Computed values

* reaction SiH2Cl2* → SiHCl2* + H* on Si-terminated MnP-type RhSi(011) (axes b < a < c) precovered with 4.4 PF3 per nm², 1.58 nm² cell: RPBE//rev-vdW-DF2 (remark: not checked against measurements) surface reaction energy ΔE, each adsorbate in its own cell 1.29 eV
* amorphous In-Zn oxide (In:Zn = 1:3), O atom (bonded to 2 In and 2 Zn; 3.84 Å from the defect) at interstitial H (charge -1; as a hydroxyl; nearest metals Zn at 2.2 Å, Zn at 2.4 Å, Zn at 2.5 Å, Zn at 2.5 Å and Zn at 2.6 Å): HSE06 on r2SCAN geometries (remark: such values missed their lab check; a learned potential made the glass; it may ionize in a larger cell; metals trap two of the electrons, and in HSE06 such forms are almost never as stable as charge +1) ¹⁷O QCC (C_Q) -1.92 MHz